Calculated properties

Ca2RhCuN (P4/mmm); r2SCAN; mean net atomic charge of Ca from Bader analysis 1.38 e; mean net atomic charge of Rh from Bader analysis -0.36 e; mean net atomic charge of Cu from Bader analysis -1.00 e; mean net atomic charge of N from Bader analysis -1.39 e